First-principles data

crystal	space group	theory	lowest optical phonon at the zone centre (negative if imaginary) [cm⁻¹]
Ti5CuAl4	P4/mmm	PBEsol	82.42
Ti3Fe2Ga	P4/mmm	SevenNet-0 (machine-learned potential)	59.50
BaAg2AlSe4	I222	PBEsol	41.88
FeRh2Al3	P4/mmm	SevenNet-0 (machine-learned potential)	101.2
Fe6Co2N	I4/mmm	PBEsol	86.01
Ni2InTe	Pbcm	PET-OMat-S (machine-learned potential)	66.02
Sc5PSe4	I4/m	PBEsol	89.82
Cd2Zn3S2Se3	Imm2	PET-OMAD-S+D3(BJ) (machine-learned potential)	30.64
ScAl2Si2	P-3m1	PBEsol	157.3
HfZr3Nb	P-1	SevenNet-l3i5 (machine-learned potential)	22.82
Ta2NbP	Cmcm	PET-OMAD-S (machine-learned potential)	100.5
Cd4ZnS4Te	R3m	Stillinger-Weber (force field)	44.60